DFT results

Nd2Cu2Cd in P4/mbm, tetragonal by DFT (r2SCAN) -> CIE L* 76, CIE a* -2, b* value 9, C*_ab 9